First-principles data

Formula	Symmetry	Case	Method	Result
Sb2STe2	-	sheet, +2.4% biaxial strain in its plane	r²SCAN	IP 5.53 eV
ordered HgS0.5Te0.5	P3m1, trigonal	uniaxial strain ∥ [0001]: +1%	PBEsol	theoretical E_gap 0.00 eV